Simulation summary

Task: estimate the PET-MAD-S 1.6 (machine-learned potential) result for Y2ScGaN4 (space group P2/m).
Answer: G_VRH 96.69 GPa, Hill Young's modulus E_H 244.1 GPa, ν_H 0.262, longitudinal wave velocity of the polycrystalline aggregate 7.225 km s⁻¹, S-wave velocity of the polycrystalline material 4.103 km s⁻¹ and elastic Debye temperature θ_D 583.7 K

Q: What does r²SCAN give for CoPt2NiSi4 (space group Pm, #6)?
A: The lattice parameter a is 5.279 Å, the unit-cell edge length b is 3.454 Å, the unit-cell edge length c is 5.866 Å, the mass density is 9.627 g/cm³, the mean nearest-neighbour distance is 2.319 Å and the conventional-cell β is 90.50 deg.